We ran RPBE on a neutral P vacancy (site 2 of 3) in Li3AgBe4P4 [I4mm] (24-atom cell, from the pure elements) (remark: doubtful: it includes the strain energy of another functional's geometry) and found that its energy of formation is 3.22 eV.

We ran DFT-r2SCAN on InAlS3 [R3c] and found that its second-order elastic constant C44 is 33.96 GPa, its frequency of the highest optical mode at Γ in the computed cell is 369.1 1/cm, its Voigt-Reuss-Hill Poisson ratio ν_VRH is 0.306, its speed of sound (longitudinal, polycrystalline) is 6.001 km s⁻¹, its polycrystalline shear wave velocity is 3.172 km s⁻¹ and its Debye temperature ΘD from the average sound velocity is 391.8 K.

When ZrNbCN(11-20) [R3m] (9.6 Å thick) is calculated with DFT-PBEsol, the vacuum work function is 3.28 eV.

When a sheet of Sn5GeS3Se3 is calculated with PET-MAD-S 1.6 (machine-learned potential) (remark: doubtful: it relaxed to a cell whose proportions differ from the given one's by over 8%), the formation energy is -0.36 eV atom⁻¹.